Simulation summary

formula, symmetry, functional, result
orthorhombic TaV2B4, Immm, r²SCAN, volume 9 Å^3/atom
triclinic CsTlLuF5, P-1, PBE, calculated direct gap E_g^dir 4.83 eV
orthorhombic Eu2Rh2Ge, Immm, PBE, E_form -0.7 eV per atom
tetragonal K2SnO2F2, I4/mmm, r²SCAN+rVV10, E_form -2.5 eV per atom